Calculated properties

Calculations on diffusion of the interstitial B in bulk CsCl-type NiAl with r²SCAN (remark: not checked against measurements) yield an Em of 0.26 eV. With optB86b-vdW on r2SCAN geometries, we obtain for ruthenium diffusion by exchange with a vacancy in Ni3Si (trinickel silicide) (Pm-3m) (replacing nickel, with a nickel-site vacancy as its partner) (remark: not checked against measurements; an upper bound; activation energies built on it missed their lab check) a migration barrier in all three dimensions of 1.13 eV and a highest saddle-point energy for solute jumps, relative to the most stable solute–vacancy pair of 1.03 eV. With RPBE on r2SCAN geometries, we obtain for Ta_i diffusion in Ni2Si (dinickel silicide) (Pnma) (cell setting with b < a < c) (remark: not checked against measurements; the whole cell distorts, so it may depend on the cell's size) an activation energy for migration in the [010] direction of 1.68 eV, a migration barrier in all three dimensions of 2.22 eV and a highest saddle-point energy along the Ta diffusion path relative to bulk Ta of 4.99 eV. With r²SCAN, we obtain for diffusion of the pair of substitutional P and a vacancy on Al sites along the Σ5 (210)[001] symmetric tilt grain boundary in L12 Al3Sc (remark: not checked against measurements) an energy barrier to migration along [001] of 1.15 eV, an energy barrier to migration along [1-20] of 1.27 eV, a lowest-direction migration energy relative to bulk of -0.14 eV and a migration barrier in the easiest direction minus the bulk's, plus the segregation energy of -1.81 eV. Calculations on Cr migration by the interstitial mechanism in ZrB2 (P6/mmm) with r²SCAN (remark: not checked against measurements) yield a migration barrier in all three dimensions of 1.53 eV, a relative energy of the true interstitial configuration, referenced to the most stable configuration with the atom on a host site of 0.52 eV and an interstitial migration energy Em along a path that never takes a substitutional site of 1.02 eV. Calculations on Ir migration by the interstitial mechanism in ZrSi2 (Cmcm) (axes c < a < b) with PBEsol on r2SCAN geometries (remark: not checked against measurements) yield an activation energy for migration in the [100] direction of 3.15 eV, an upper limit of the migration energy within the (010) plane of 3.27 eV, an Em (3D), upper bound of 6.03 eV and a highest saddle-point energy along the Ir diffusion path relative to bulk Ir of 2.30 eV. Calculations on iridium diffusion by exchange with a vacancy in Ta2N (tantalum heminitride) (P-31m) (replacing tantalum, with a tantalum-site vacancy as its partner) with PBEsol on r2SCAN geometries (remark: not checked against measurements; activation energies built on it missed their lab check) yield a migration energy in the (001) plane of 3.20 eV, an Em (3D), upper bound of 3.23 eV and a highest saddle-point energy for solute jumps, relative to the most stable solute–vacancy pair of 2.02 eV. Calculations on vanadium diffusion by exchange with a vacancy in Ta2AlC (P63/mmc) (replacing aluminum, with an aluminum-site vacancy as its partner) with r²SCAN (remark: not checked against measurements; activation energies built on it missed their lab check) yield a migration energy in the (001) plane of 1.18 eV and a highest saddle-point energy for solute jumps, relative to the most stable solute–vacancy pair of 1.18 eV. Calculations on iron diffusion by exchange with a vacancy in RhAl (rhodium aluminide) (Pm-3m) (replacing rhodium, with a rhodium-site vacancy as its partner) with optB86b-vdW on r2SCAN geometries (remark: not checked against measurements; an upper bound; activation energies built on it missed their lab check) yield a migration barrier in all three dimensions of 3.79 eV and a highest saddle-point energy for solute jumps, relative to the most stable solute–vacancy pair of 3.62 eV. Calculations on diffusion of the Ru vacancy along the coincidence interface of RuAl(110) with N-terminated TiN(111) (13:21 coincidence cell, rotation angle 11.3°, TiN strained by 1.7% and -1.2%) with GGA-PBEsol (remark: the same calculation in r2SCAN missed its lab check; an idealized interface) yield an energy barrier to migration along [001] of 2.82 eV, an energy barrier to migration along [1-10] of 2.82 eV, a lowest-direction migration energy relative to bulk of 0.63 eV and a migration barrier in the easiest direction minus the bulk's, plus the segregation energy of -1.29 eV. Calculations on zirconium diffusion by exchange with a vacancy in AuAl2 (purple gold) (Fm-3m) (replacing aluminum, with an aluminum-site vacancy as its partner) with RPBE on r2SCAN geometries (remark: not checked against measurements; activation energies built on it missed their lab check) yield a migration barrier in all three dimensions of 0.81 eV and a highest saddle-point energy for solute jumps, relative to the most stable solute–vacancy pair of 0.66 eV. Calculations on rhodium diffusion by exchange with a vacancy in RuAl (ruthenium monoaluminide) (Pm-3m) (replacing ruthenium, with a ruthenium-site vacancy as its partner) with RPBE on r2SCAN geometries (remark: not checked against measurements; activation energies built on it missed their lab check) yield a migration barrier in all three dimensions of 2.10 eV and a highest saddle-point energy for solute jumps, relative to the most stable solute–vacancy pair of 2.02 eV. With PBEsol on r2SCAN geometries, we obtain for silicon diffusion by exchange with a vacancy in IrAl (Pm-3m) (replacing aluminum, with an aluminum-site vacancy as its partner) (remark: not checked against measurements; an upper bound; activation energies built on it missed their lab check) a migration barrier in all three dimensions of 2.50 eV and a highest saddle-point energy for solute jumps, relative to the most stable solute–vacancy pair of 1.77 eV. With GGA-PBEsol, we obtain for Cr_i diffusion in MgO (magnesia) (path: the lowest for long-range travel, charge +1) (remark: not checked against measurements) a migration energy of 0.42 eV and an activation volume for migration (positive when the barrier increases with pressure) of 0.6 Å3. With RPBE on r2SCAN geometries, we obtain for Ag migration by the interstitial mechanism in Mo2C (Pbcn) (axes a < c < b) (remark: not checked against measurements) an activation energy for migration in the [001] direction of 0.69 eV, a migration barrier in all three dimensions of 1.91 eV and a highest saddle-point energy along the Ag diffusion path relative to bulk Ag of 7.59 eV. With r²SCAN, we obtain for chromium diffusion by exchange with a vacancy in Re (rhenium) (P63/mmc) (replacing rhenium, with a rhenium-site vacancy as its partner) (remark: not checked against measurements) a migration barrier in all three dimensions of 1.58 eV, a highest saddle-point energy for solute jumps, relative to the most stable solute–vacancy pair of 1.07 eV and a solute–vacancy binding energy (positive = attractive) of 0.12 eV. With GGA-PBEsol, we obtain for diffusion of the pair of substitutional Ni and a vacancy on Cu sites along the (112)[1-10] symmetric tilt grain boundary in θ-CuAl2 (remark: not checked against measurements; a path might leave an antisite behind; a lower path may exist) an energy barrier to migration along [1-10] of 2.46 eV, an energy barrier to migration along [11-1] of 2.46 eV, a lowest-direction migration energy relative to bulk of 0.95 eV and a migration barrier in the easiest direction minus the bulk's, plus the segregation energy of -0.07 eV. Calculations on Mn_i diffusion in Zr (zirconium) (P63/mmc) with r²SCAN (remark: not checked against measurements; activation energies built on it missed their lab check) yield an activation energy for migration in the [001] direction of 0.22 eV and a migration barrier in all three dimensions of 0.35 eV. Calculations on Mn_i diffusion in AlAs (aluminium arsenide) (path: the lowest for long-range travel, charge +2) with HSE (remark: not checked against measurements) yield a migration energy of 0.93 eV, an activation volume for migration (positive when the barrier increases with pressure) of 3.4 Å3, a slope of migration energy vs. tensile biaxial strain in the (001) plane of -17 meV/%, a lowest (signed) strain coefficient of the migration energy among orientations, under uniaxial tension along [110] of -20 meV/% and a highest change in migration barrier per unit tensile strain over all orientations, uniaxial stress along [110] of 3 meV/%. With r²SCAN, we obtain for lanthanum diffusion by exchange with a vacancy in W2C (tungsten semicarbide) (P-31m) (replacing tungsten, with a tungsten-site vacancy as its partner) (remark: not checked against measurements; activation energies built on it missed their lab check) a migration energy in the (001) plane of 4.47 eV, an Em (3D), upper bound of 4.68 eV and a highest saddle-point energy for solute jumps, relative to the most stable solute–vacancy pair of 4.13 eV. Calculations on diffusion of the pair of substitutional Cu and a vacancy on Ti sites along the Σ13 (510)[001] symmetric tilt grain boundary in rock-salt TiN with r²SCAN (remark: not checked against measurements) yield an energy barrier to migration along [001] of 2.78 eV, an energy barrier to migration along [1-50] of 3.68 eV, a lowest-direction migration energy relative to bulk of -0.13 eV and a migration barrier in the easiest direction minus the bulk's, plus the segregation energy of -1.55 eV. Calculations on In migration by the vacancy mechanism in MoSi2 (I4/mmm) (on Si's site, paired with a vacancy of Si) with r²SCAN (remark: not checked against measurements; activation energies built on it missed their lab check) yield a migration energy in the (001) plane of 0.84 eV, an Em (3D), upper bound of 1.82 eV and a highest saddle-point energy for solute jumps, relative to the most stable solute–vacancy pair of 0.43 eV. With optB86b-vdW on r2SCAN geometries, we obtain for Sn migration by the vacancy mechanism in OsAl (Pm-3m) (on Al's site, paired with a vacancy of Al) (remark: not checked against measurements; an upper bound; activation energies built on it missed their lab check) a migration barrier in all three dimensions of 3.83 eV and a highest saddle-point energy for solute jumps, relative to the most stable solute–vacancy pair of 3.41 eV. With RPBE, we obtain for diffusion of the pair of substitutional Ta and a vacancy on Al sites along the coincidence interface of Al3Sc(111) with O-terminated α-quartz SiO2(0001) (3:4 coincidence cell, rotation angle 30°, SiO2 strained by 1.7% and 1.7%) (remark: the same calculation in r2SCAN missed its lab check; an idealized interface; a lower structure may exist) an energy barrier to migration along [10-1] of 3.25 eV, an energy barrier to migration along [-12-1] of 3.25 eV, a lowest-direction migration energy relative to bulk of 1.73 eV and a migration barrier in the easiest direction minus the bulk's, plus the segregation energy of -0.55 eV.